Formula; System; Functional; Remark; Result
[ZnF(H2O)5]⁺ + F⁻ ⇌ [ZnF2(H2O)4] + H2O in water; -; PBE0-D3(BJ)/SMD//B3LYP-D4 with 12 explicit outer waters; "the same calculation in ωB97M-V/SMD missed its lab check; the method's mean absolute error on like measurements is 2.2 log units"; base-10 logarithm of the binding constant K at 25 °C -0.8
reaction Mo(N(CH3)2)4* + O* → Mo(CH3NCH2)(N(CH3)2)3* + OH* on Mo(110) precovered with 4.6 O per nm²; 1.75 nm² cell; r2SCAN+rVV10//rev-vdW-DF2; "the same calculation in rev-vdW-DF2 missed its lab check on clean surfaces' barriers; the clean surface's cell may differ in width"; change in transition-state energy from the clean surface, with both energies relative to the gas 0.58 eV
gaseous NiCl2; name: nickel dichloride; B2GP-PLYP-D3(BJ)//ωB97X-D3(BJ); "not checked against measurements; a ground state's spin is unsure"; IP_ad 11.43 eV
amorphous In-Ga-Zn oxide (In:Ga:Zn = 10:1:1); "In atom (bonded to 6 O; 2.57 Å from the defect) at interstitial H (charge -1; as a hydroxyl; nearest metals In at 2.6 Å, Ga at 2.7 Å, In at 2.7 Å, In at 3.1 Å and Zn at 3.2 Å)"; r2SCAN meta-GGA; "not checked against measurements; a learned potential made the glass; metals trap two of the electrons, and in HSE06 such forms are almost never as stable as charge +1; includes a lasting rearrangement of the glass; without the cell's charged background, about 0.2 eV higher per unit of positive charge; with the core hole its sign may differ"; "initial-state ΔBE(In 1s) vs. the In mean in the defect-free film 0.07 eV; In 1s BE shift (initial state only, same atom, defective minus pristine) 0.16 eV"